pristine Si(100) in the p(2×2) asymmetric-dimer structure, band of the symmetric C-H stretch of CH3 bonded to N (2 modes per cell) at the reacting site after the step SiMe3(NMe2) → SiMe3* + NMe2*, 1.2 nm² per periodic cell by r²SCAN+rVV10 (remark: not checked against measurements; this method's intensities are noisy on Si and Ge, and weak ones by twofold or more; the product may have lower forms) → infrared intensity (per cell, field normal to the surface) 25 km/mol
α-cristobalite SiO2(101) surface with 4.9 single silanol groups per nm², band of the Si-O stretch of O bonded to Hf and Si (mixed with the Hf-O stretch of O bonded to Hf and Si; one mode per cell) at the reacting site before the step Hf-O-H* + ZrCl4 → Hf-O-ZrCl3* + HCl (earlier: HfCl4 binds at O-H and loses Cl as HCl, then H2O replaces the grafted group's Cl with OH, releasing HCl (three times)), 1.6 nm² per periodic cell by DFT (PBEsol) (remark: not checked against measurements) → infrared intensity (per cell, field normal to the surface) 220 km/mol